Calculated properties

V2GaC [R-3m] was studied in RPA@r²SCAN, where its formation energy equals -0.48 eV/atom. SrAu2Al3 [P6/mmm] was studied in DFT (LDA), where its formation energy equals -0.59 eV/atom. BaPdZnAl [R3m] was studied in DFT-r2SCAN, where its formation energy equals -0.52 eV/atom. InAlSe2 [I4/mcm] was studied in DFT (LDA), where its formation energy equals -0.68 eV/atom. orthorhombic Sr3GeO4 [Amm2, no. 38] was studied in DFT-r2SCAN, where its formation energy equals -2.58 eV/atom. orthorhombic BiLi4Cs2Sb [Pmm2, no. 25] was studied in PBEsol+D3(BJ)+SOC, where its formation energy equals -0.57 eV/atom. cubic Mn4NiCo3 [Im-3m, no. 229] was studied in mBEEF (remark: doubtful: it includes the strain energy of another functional's geometry), where its formation energy equals -0.19 eV/atom. trigonal Al3BN2As2 [P3m1, no. 156] was studied in rMS-RPBEl, where its formation energy equals -0.45 eV/atom. Within DFT (LDA), Ba2RuSnO6 [P4/mmm] is found to have a formation energy of -2.41 eV/atom. monoclinic AuK4HCl2 [P2/m, no. 10] was studied in DFT-HSE06, where its formation energy equals -1.11 eV/atom. Within MS-B86bl, tetragonal ordered Hf0.5Ti0.5Ir2Zn [P4/mmm, no. 123] is found to have a formation energy of -0.70 eV/atom. Within DFT-HSE06, cubic AuNb3N [Pm-3m, no. 221] (remark: doubtful: it includes the strain energy of another functional's geometry) is found to have a formation energy of -0.60 eV/atom. tetragonal Sn3In [I4/mmm, no. 139] was studied in DFT-HSE06, where its formation energy equals 0.12 eV/atom. Within DFT-r2SCAN, rhombohedral PbGe3Si2N8 [R-3m, no. 166] (remark: doubtful: two programs disagree under PBEsol) is found to have a formation energy of 0.00 eV/atom. Within PET-OMat-S (machine-learned potential), monoclinic Al3BN2Sb2 [Cm, no. 8] is found to have a formation energy of -0.24 eV/atom. Within r²SCAN+rVV10, monoclinic MgCa3PSbI2 [Pm, no. 6] is found to have a formation energy of -1.48 eV/atom.